Calculated properties

Q: What does GGA-PBEsol give for trigonal ordered Ta$_{0.5}$Nb$_{0.5}$N (P3m1, No. 156)?
A: The ΔH$_{f}$ is -0.92 eV/atom.